Simulation summary

- MgCuSn₂P₄ [I4̄]: r2SCAN band center ε_3p − EF of occupied P states -2.56 eV
- Pr₂Co₂Al [Immm]: r2SCAN interband part of Im ε(ω) at a photon energy of 3 eV 13, interband part of Im ε(ω) at a photon energy of 5 eV 6.7
- Ni₅Sb(PO₄)₆ [R3]: r2SCAN+U effective mass of electrons in the (001) plane 4.1 m_0
- Y₈SbTe₄Se₃ [R3̄m]: r2SCAN+rVV10 bare intraband plasma frequency ħω_p 3.19 eV, minimum unscreened plasma energy over polarizations 2.44 eV, first (lowest) plasmon energy 15.96 eV, plasmonic figure of merit −ε′/ε″ at 633 nm 0.27, αs (opaque sample) 51 %, visible transmittance T_vis at a film thickness of 10 nm 62 %